Simulation summary

1. 4H-CSi (space group No. 186), Er_Si center, 1×10²⁰ cm⁻³ defects of charge -1 on quasi-cubic Si sites of the 4H lattice, ignoring scattering by free carriers: PBEsol (partly with r²SCAN force constants) + T-matrix and Boltzmann transport (remark: the same calculation in r2SCAN missed its lab check on dopants that give free carriers; the defect's scattering is probably a little low; from a small supercell, whose images affect the defect strongly) mean phonon-defect scattering rate at 2 THz (force-constant perturbation only) 0.53 ns⁻¹, mean phonon-defect scattering rate at 3 THz (force-constant perturbation only) 3.5 ns⁻¹, mean phonon-defect scattering rate at 4 THz (force-constant perturbation only) 20 ns⁻¹, mean phonon-defect scattering rate at 6 THz (force-constant perturbation only) 300 ns⁻¹, mean phonon-defect scattering rate at 8 THz (force-constant perturbation only) 110 ns⁻¹, mean phonon-defect scattering rate at 12 THz (force-constant perturbation only) 44 ns⁻¹